Computed values

formula  system  theory  remark  result
interstitial oxygen at the asymmetric Σ27 grain boundary (1 -4 1)/(-11 -4 5) in body-centred cubic molybdenum (35.4° misorientation)  87 sites prescreened with a machine-learned potential, this one at rank 8 from the most stable, 0.79 solute atoms per square nanometre  PBEsol + Landauer transport  the same calculation in r2SCAN missed its lab check on pure metals' clean boundaries  impurity-induced excess boundary resistance (resistance × area) 0.037 fΩ m²; specific resistance (resistance × area) 0.945 fΩ m²; electron reflection coefficient R (mean), (1 -4 1) side incidence 54.7 %; electron reflection coefficient R (mean), (-11 -4 5) side incidence 54.0 %; Landauer G/A 0.5750 ×10¹⁵ S/m²
interstitial F at the asymmetric 70° grain boundary (10 -6 -4 1)/(8 -6 -2 -9) in hcp Ru  site ranked 72 of 79 from the most stable by a learned potential, 0.99 solute atoms per nm²  r2SCAN + Landauer transport  this method missed its lab check on pure metals' clean boundaries; it moved off that site as it relaxed  impurity-induced excess boundary resistance (resistance × area) 0.128 fΩ m²; specific resistance (resistance × area) 0.887 fΩ m²; electron reflection coefficient R (mean), (10 -6 -4 1) side incidence 55.7 %; electron reflection coefficient R (mean), (8 -6 -2 -9) side incidence 61.0 %; Landauer G/A 0.6575 ×10¹⁵ S/m²
H segregated to the Σ11 (113)[1-10] symmetric tilt GB in face-centred cubic Rh  interstitial occupancy, solute areal density of 1.19×10¹⁴ cm⁻²  PBEsol + Landauer transport  the same calculation in r2SCAN missed its lab check on pure metals' clean boundaries  impurity-induced excess boundary resistance (resistance × area) 0.003 fΩ m²; specific resistance (resistance × area) 0.205 fΩ m²; ⟨R⟩, average electron reflection probability 32.5 %; Landauer G/A 1.586 ×10¹⁵ S/m²
symmetric Σ9 (221)[1-10] tilt boundary with Ru-for-Al substitution in RuAl (CsCl prototype)  areal solute density 1.25 atoms/nm²  LAK + Landauer transport  the same calculation in r2SCAN missed its lab check on pure metals' clean boundaries; may not be converged  impurity-induced excess boundary resistance (resistance × area) 0.376 fΩ m²; specific resistance (resistance × area) 1.28 fΩ m²; ⟨R⟩, average electron reflection probability 63.7 %; Landauer G/A 0.4989 ×10¹⁵ S/m²
interstitial O at the Σ27 35.4° asymmetric GB (1 -4 1)/(-11 -4 5) in fcc Cu  91 sites prescreened with a machine-learned potential, this one at rank 83 from the most stable, 1.23 solute atoms per square nanometre  LAK + Landauer transport  the same calculation in r2SCAN missed its lab check on pure metals' clean boundaries  impurity-induced excess boundary resistance (resistance × area) 0.13 fΩ m²; specific resistance (resistance × area) 0.301 fΩ m²; ⟨R⟩, average electron reflection probability 25.4 %; Landauer G/A 0.8423 ×10¹⁵ S/m²
Cu substituting for Ni at the Σ3 (112)[1-10] symmetric tilt grain boundary in CsCl-type NiAl  4.98 solute atoms per nm²  r2SCAN + Landauer transport  this method missed its lab check on pure metals' clean boundaries; may not be converged  impurity-induced excess boundary resistance (resistance × area) 0.032 fΩ m²; specific resistance (resistance × area) 0.323 fΩ m²; ⟨R⟩, average electron reflection probability 25.3 %; Landauer G/A 0.7822 ×10¹⁵ S/m²
N incorporated interstitially at a (110) twin boundary (TB) in MnP-type NiSi  areal solute density 1.47 atoms/nm²  PBEsol + Landauer transport  the same calculation in r2SCAN missed its lab check on pure metals' clean boundaries  impurity-induced excess boundary resistance (resistance × area) 0.2 fΩ m²; specific resistance (resistance × area) 1.34 fΩ m²; ⟨R⟩, average electron reflection probability 45.3 %; Landauer G/A 0.3375 ×10¹⁵ S/m²